Simulation summary

We ran rev-vdW-DF2 on SiH$_2$I$_2$* → SiH$_2$I* + I* on Si-terminated IrSi(011) (b < a < c) with 5.1 F nm⁻² preadsorbed (periodic surface cell of 1.57 square nanometres) and found that its r(Si···I) of the scissile bond in the transition structure is 2.75 angstrom, its magnitude of the TS imaginary frequency with the slab atoms held fixed is 139 1/cm, its q$_{ads}$(TS), net Bader charge is 0.56 e and its zero-point energy contribution to the forward activation barrier is -0.01 eV. We ran rev-vdW-DF2 on the surface reaction SiH$_2$I$_2$_ad → SiH$_2$I_ad + I_ad on Si-terminated TaSi$_2$(10$\bar{1}$2) in the presence of 9.2 coadsorbed Cl per nm² (periodic surface cell of 1.53 square nanometres) (remark: the layer has a lower arrangement that the search missed; the barrier may be too high, as the path starts above the reactants' lowest state; the surface itself rearranges; counts from the reactant's rearranged layer; the top may be too high, as its layer is in a higher form than the reactant's; may include a further rebuilding of the surface; the layer is metastable; DFT didn't follow the whole path) and found that its r(Si···I) of the scissile bond in the transition structure is 2.51 angstrom, its magnitude of the TS imaginary frequency with the slab atoms held fixed is 66 1/cm, its q$_{ads}$(TS), net Bader charge is 0.01 e and its zero-point energy contribution to the forward activation barrier is -0.07 eV. When SiH$_2$I$_2$(ads) → SiH$_2$I(ads) + I(ads) on Si-terminated CoSi$_2$(111), iPr-dad-precovered at 0.7 nm⁻² (1.49 nm² cell, iPr-dad: 1,4-diisopropyl-1,4-diazabutadiene) is calculated with rev-vdW-DF2 (remark: DFT didn't follow the whole path), the r(Si···I) of the scissile bond in the transition structure is 2.64 angstrom, the magnitude of the TS imaginary frequency with the slab atoms held fixed is 90 1/cm, the q$_{ads}$(TS), net Bader charge is -0.23 e and the zero-point energy contribution to the forward activation barrier is -0.04 eV. We ran rev-vdW-DF2 on the reaction SiI$_3$N(C(CH$_3$)(NCH(CH$_3$)$_2$))(CH(CH$_3$)$_2$)* → SiI$_2$N(C(CH$_3$)(NCH(CH$_3$)$_2$))(CH(CH$_3$)$_2$)* + I* on Ni/Si-terminated NiSi(010) (axes b < a < c) (remark: the surface itself rearranges) and found that its r(Si···I) of the scissile bond in the transition structure is 2.71 angstrom, its magnitude of the TS imaginary frequency with the slab atoms held fixed is 49 1/cm, its q$_{ads}$(TS), net Bader charge is -0.50 e and its zero-point energy contribution to the forward activation barrier is -0.03 eV.